Task: estimate the HSE06 result for the (100) surface of SrAuZnSi2 in I-4m2 (4.3 Å film).
Answer: calculated bandgap energy 0.00 eV

Q: What does MS0 give for the neutral Sr vacancy in SrNi₂Sb₂ in P4/nmm (30-atom cell)?
A: The mean density of states in a window of roughly ±0.4 eV centred on EF is 0.582 states/eV per atom.

Q: What does r2SCAN+D3(BJ) give for the neutral H vacancy in H₃SBr in R3m (35-atom cell)?
A: The mean outward displacement of first-shell atoms from the defect site is -0.389 angstrom and the max. displacement of host atoms is 0.420 angstrom.

Task: estimate the GGA-PBEsol result for Y₂Cu₆Al in P-3m1.
Answer: volume per atom 15.6 Å³ per atom

Task: estimate the HISS result for the (001) facet of Sc₆MnGa₅ in Immm (6.9 Å film).
Answer: mean density of states in a window of roughly ±0.2 eV centred on EF 0.401 states/eV per atom

Q: What does rVV10 give for the neutral Ni vacancy in NbIrNi₄ in F-43m (24-atom cell, from the pure elements) (remark: doubtful: it includes the strain energy of another functional's geometry)?
A: The formation enthalpy is 0.74 eV.

Q: What does HISS give for the (100) facet of ScCoC₂ in P4/nmm (5.0 Å film)?
A: The work function φ is 3.93 eV.

Task: estimate the optB88-vdW result for the (010) surface of SrScCuTe3 in P21/m (10.5 Å film).
Answer: calculated bandgap energy 0.61 eV

Q: What does BEEF-vdW give for the (100) facet of V₃Ru₄Ni in I4/mmm (8.4 Å film)?
A: The mean density of states in a window of roughly ±0.2 eV centred on EF is 1.152 states/eV per atom.

Task: estimate the GGA-PBEsol result for the (010) facet of Fe₄Co₄PtNi in Amm2 (7.2 Å film).
Answer: E_surf 2.75 J/m2

Task: estimate the SOGGA result for the (001) facet of PtAg₈ in I4/mmm (4.0 Å film) (remark: doubtful: it includes the strain energy of another functional's geometry).
Answer: E_surf 1.33 J/m2

Q: What does HSE06 give for the (110) facet of TiAuAl in I4mm (6.2 Å film)?
A: The mean density of states in a window of roughly ±0.2 eV centred on EF is 0.533 states/eV per atom.

Task: estimate the EAM (force field) result for Au5Ag6Cu in Immm.
Answer: volume per atom 16.4 Å³ per atom

Q: What does r²SCAN give for the neutral Cd vacancy in CdHg₂STe₂ in C2 (24-atom cell, from the pure elements)?
A: The formation enthalpy is 2.61 eV.

Q: What does TASK give for the (001) facet of alpha-CV₂ (5.0 Å film)?
A: The mean density of states in a window of roughly ±0.2 eV centred on EF is 0.500 states/eV per atom.

Task: estimate the r2SCAN+rVV10 result for the (001) facet of perovskite InCrO₃ (10.3 Å film) (remark: not the ground state).
Answer: ionisation energy 5.10 eV

Q: What does GGA-PBEsol give for NaB6C in Amm2?
A: The crystal density is 2.595 g/cm3, the average nearest-neighbor distance is 1.752 angstrom, the lattice constant a is 4.743 angstrom, the unit-cell parameter b is 9.471 angstrom, the lattice parameter c is 5.690 angstrom and the mean bond length at the Na site for 12-fold coordination is 2.473 angstrom.

Task: estimate the r²SCAN result for the (010) facet of CoNiCu₄ in Cm (4.9 Å film).
Answer: magnetic moment 0.41 μB per atom

Q: What does r²SCAN give for a Zn-on-Fe substitution (site 3 of 4) in Fe₇Co₅Pd₂ in P4/mmm (7.14% Zn)?
A: The mean density of states in a window of roughly ±0.4 eV centred on EF is 0.496 states/eV per atom, the DOS spin polarization near EF is -51.17 %, the total magnetic moment per cell is 57.25 μB and the largest on-site spin moment is 3.118 μB.

Q: What does PET-OMat-S (machine-learned potential) give for HfV₂P in Cmcm?
A: The lowest optical phonon frequency at Γ (imaginary shown as negative) is 100.6 cm^-1.

Q: What does r²SCAN give for a neutral Al-on-P antisite in InAlPAs in P-4m2 (32-atom cell)?
A: The mean outward displacement of first-shell atoms from the defect site is 0.128 angstrom and the max. displacement of host atoms is 0.206 angstrom.

Task: estimate the GGA-PBEsol result for the (010) surface of IrNi5 in Amm2 (7.6 Å film).
Answer: work function φ 4.76 eV

Q: What does r²SCAN give for Zr₃Ir₂Cu in Cmmm?
A: The lattice constant a is 4.562 angstrom, the unit-cell parameter b is 13.78 angstrom, the lattice parameter c is 3.369 angstrom, the crystal density is 11.32 g/cm3, the average nearest-neighbor distance is 2.831 angstrom and the mean bond length at the Zr site for 8-fold coordination is 2.842 angstrom.

Task: estimate the AM05 result for Al₃GaTeSeS₂ in Pm.
Answer: hole effective mass mh* harmonically averaged over directions 0.945 m_0

Task: estimate the r²SCAN result for a Mn-on-Ir substitution in L12 TiIr₃ in Pm-3m (1 in 24).
Answer: ΔE_sub 0.29 eV

Q: What does HSE06+D3(BJ) give for a 2D sheet of NbMoS₂Se₂ in C2/m (1 layer) (remark: doubtful)?
A: The work function φ is 5.87 eV.

Task: estimate the LDA result for In₃Ga₃SSe₅ in Cm (remark: doubtful: it includes the strain energy of another functional's geometry).
Answer: enthalpy of formation -0.53 eV/atom

Task: estimate the r²SCAN result for CeCoIrB₂C in F222 (remark: doubtful).
Answer: mean density of states in a window of roughly ±0.4 eV centred on EF 0.879 states/eV per atom

Q: What does PBEsol+D3(BJ) give for the (010) facet of Al₂Si₂O₇ in P2₁/c (9.3 Å film) (remark: doubtful: it includes the strain energy of another functional's geometry)?
A: The E_surf is 1.32 J/m2.

Q: What does BEEF-vdW give for B2 VRu?
A: The mean density of states in a window of roughly ±0.4 eV centred on EF is 1.707 states/eV per atom.

Task: estimate the PBEsol+DMFT result for CoAsS in Pmn2₁.
Answer: calculated bandgap energy 0.00 eV
Experimentally, CoAsS (cobaltite, Pca21) has a band gap of 0.75 eV (298 K).

Task: estimate the HSE06 result for a Ni-on-Rh substitution (next to 3 Cr and 9 Rh) in CrRh₃ in P-6m2 (1 in 27).
Answer: mean density of states in a window of roughly ±0.4 eV centred on EF 0.722 states/eV per atom